DFT results

According to PBEsol, randomly placed Zr atoms on Al sites in Al3Zr [I4/mmm] (D023 structure, 5.8 per 100 lattice sites, or 8% of the Al sites) has a typical nearest-neighbor distance d(Zr–Zr) of 2.99 Å, a typical nearest-neighbor distance from Zr to Al of 2.82 Å and a typical nearest-neighbor distance d(Al–Al) of 2.83 Å.